DFT results

PBEsol run on NiO [I4/mmm] (remark: not the ground state) finished: mean density of states in a window of roughly ±0.4 eV centred on EF = 0.862 states/eV per atom, spin polarisation in the vicinity of the Fermi level = -20.32 %, maximum local spin moment = 1.004 Bohr magnetons [experimental value: NiO (Fm-3m): ordered moment = 1.81 μB (single crystal, for Ni, spin moment gS, neutron diffraction)]
LAK run on SnInAg [F-43m] finished: formation energy = 0.1 eV per atom
vdW-DF-C09 run on Ga4In3NAs6 [R3m] finished: calculated Eg = 0.0 eV
rev-vdW-DF2 run on NiRu3 [Pmm2], -0.75% biaxial strain in the (001) plane finished: mean density of states in a window of roughly ±0.2 eV centred on EF = 1.040 states/eV per atom, Fermi-surface average of vF = 3.452 10⁵ m/s, energy relative to the unstrained structure = 3.118 meV atom⁻¹, average of the two in-plane principal stresses (tension taken as positive) = -4.307 GPa
r2SCAN+SOC run on Zr3Sc6SO2 [C2/m], +4.5% shear strain between [001] and [010] finished: mean density of states in a window of roughly ±0.4 eV centred on EF = 0.860 states/eV per atom
HSEsol+SOC run on CaPt4In2Sn [R-3m] finished: mean density of states in a window of roughly ±0.2 eV centred on EF = 0.305 states/eV per atom
PBE+U run on SnTiFe4O8 [I-4m2] finished: volume = 12 Å³ per atom
SevenNet-l3i5 (machine-learned potential) run on Ag3TeS3F [R3m] finished: lowest zone-centre optic mode frequency (negative when imaginary) = 29.16 1/cm
LDA run on C17H15NS4 [P1] finished: calculated minimum direct energy gap = 0.884 eV
WC run on CuS [P63/mmc] (remark: doubtful: it includes the strain energy of another functional's geometry) finished: ΔE (vs. C2/m phase) = 47.82 meV atom⁻¹
LDA run on diiron carbide [I4/mcm], at 4 GPa finished: total magnetic moment per atom = 1.0 μB/atom [experimental value: Fe2C (ε) at ambient pressure: saturation moment per atom = 1.15 μB]
SevenNet-0 (machine-learned potential) run on θ-CuAl2, +1.2% biaxial strain in the (100) plane finished: energy relative to the unstrained structure = 0.729 meV atom⁻¹, average of the two in-plane principal stresses (tension taken as positive) = 0.630 GPa
TM run on Sn8Pt3Pd [Pm-3m] (remark: doubtful) finished: mean density of states in a window of roughly ±0.4 eV centred on EF = 0.428 states/eV per atom
AM05 run on In7NAs3Bi3 [R3m] finished: mean density of states in a window of roughly ±0.4 eV centred on EF = 0.172 states/eV per atom
r2SCAN run on In5Zn [Cmmm] finished: volume = 24 Å³ per atom
SevenNet-0 (machine-learned potential) run on AlZnCo2Ru2Ti2 [P-4m2] finished: formation energy = -0.6 eV per atom